Simulation summary

r²SCAN+U gives orthorhombic LiMn2O4 (lithium manganese oxide) (Imma) a mean voltage of taking out all its Li of 3.89 V. r²SCAN+U gives high-temperature clinopyroxene LiCrSi2O6 a mean voltage of taking out all its Li of 4.58 V.